First-principles data

Formula  System  Method  Remark  Result
the second transition state in the aqueous cleavage of the Si-N bond of Si(NH2)3-NHSi(CH3)3 (a cluster model of SiCN) by HF with H3O⁺  3 further explicit waters, etchant at 1 mol/L, its parts already together, associative path; at this point: Si-O forms  ωB97M-V/SMD//B3LYP-D4  -  WBI(Si–N_leaving) 0.72; central Si atomic charge (IAO) 1.76 e; IAO atomic charge on the departing N atom -1.14 e; bond order (Wiberg) of the nascent Si–O bond 0.10
interstitial Cl atom beneath the θ-CuAl2(001) surface with Al termination  1.4 × 10¹⁴ Cl atoms/cm², most stable position down to a depth of 2.15 Å  r2SCAN+rVV10 on rescaled rev-vdW-DF2 geometries  the same calculation in rev-vdW-DF2 missed its lab check on pure metals  Cl absorption energy relative to gas-phase HCl − ½ H2 (negative = exothermic) 2.69 eV; ΔE vs. Cl(ads) 4.29 eV
SiF4* ⟶ SiF3* + F* dissociation on the mixed Ru/Si-terminated (110) facet of RuSi (CsCl type)  -  RPBE//rev-vdW-DF2  DFT didn't follow the whole path  activation energy (E_a) relative to the adsorbed reactant state 1.30 eV; transition-state energy referenced to the vapor-phase reactant 1.40 eV
amorphous InGaZnO4 (a-InGaZnO4)  O atom (of a hydroxyl; neighbours Ga at 2.02 Å (which has 5 O), Zn at 2.02 Å (5 O), Ga at 2.08 Å (5 O); H at 0.970 Å; 0.97 Å from the defect) at interstitial H (charge +1; as a hydroxyl; nearest metals Ga at 2.4 Å, Ga at 2.7 Å, Zn at 2.7 Å, Ga at 2.8 Å and Ga at 3.2 Å)  DFT (r2SCAN)  not checked against measurements; a learned potential made the glass; includes a lasting rearrangement of the glass; without the cell's charged background, about 0.2 eV higher per unit of positive charge; with the core hole its sign may differ  O 1s XPS binding energy shift (initial-state approximation) referenced to the mean of all O sites in the defect-free film 1.11 eV; initial-state chemical shift of the O 1s XPS binding energy from the same atom's defect-free value 1.43 eV
the gas-phase protolysis SiH2I2 + HCl → SiHClI2 + H2  -  ωB97X-D3(BJ)  -  entropy of the singlet transition state relative to the separated reactants at 298 K and 1 bar -131.8 J/(mol K); change in zero-point energy on going from the free reactants to the singlet transition state 1.2 kJ/mol
H interstitial in amorphous In-Ga-Zn-O (In:Ga:Zn = 5:1:3)  simulation cell of 168 atoms, sample ID 2, Fermi level at the conduction band bottom, energies vs. ½H2  DFT (r2SCAN)  a learned potential made the glass; not checked against measurements  formation energy E^f[X^q] of the lowest-energy site, q = +1 -1.86 eV; formation energy at the energetically preferred site for net charge -1, taking only the hydride form for the -1 state 0.49 eV
gas-phase reaction tmeda → CH3N(CH3)CHCH2 + HN(CH3)2  tmeda: tetramethylethylenediamine  PBE0-D3(BJ)  -  magnitude of the imaginary frequency at the transition state 992 1/cm; d_TS(C-H), breaking bond 1.727 Å; d_TS(C-N), breaking bond 1.535 Å; N···H distance in the TS geometry (bond making) 1.146 Å
[Sn(C2H3O2)(OH)3(H2O)2](aq)  octahedral, singlet, ligand bound by 1 carboxyl O; ligand, in any protonation state: acetate  ωB97M-V/SMD//B3LYP-D4 with 12 explicit outer waters  -  net intrinsic atomic orbital charge of the outer-sphere water molecules -0.10 e